* InPb4Te5(1 0 0) (I4/mmm), film 9.0 angstroms in thickness: DFT-PBEsol surface energy 0.31 J/m²
* InGaP2 (P3m1), (11-20) surface, 6.0 Å film: PET-MAD-S 1.6 (machine-learned potential) surface energy 0.71 J/m²
* FeAl (iron monoaluminide) (Pm-3m), (1 1 0)-oriented surface, film 8.1 angstroms in thickness: DFT-PBE surface energy 1.94 J/m²
* BeTiB(11-20) (P-6m2), film 4.9 angstroms in thickness: DFT-PBE surface energy 3.36 J/m²
* Li2AgF6 (P42/mnm), (100) surface, 4.7 Å film: DFT-PBEsol surface energy 0.41 J/m²
* RhCo2(10-10) (P-3m1), film 6.8 angstroms in thickness: DFT-PBE surface energy 2.24 J/m²
* HgZn3S4(11-20) (P3m1), film 3.9 angstroms in thickness: PBE+D3(BJ) (remark: doubtful: it includes the strain energy of another functional's geometry) surface energy 0.45 J/m²
* NbMo(0 1 0) (Cmmm), film 13.8 angstroms in thickness: SevenNet-0 (machine-learned potential) surface energy 2.38 J/m²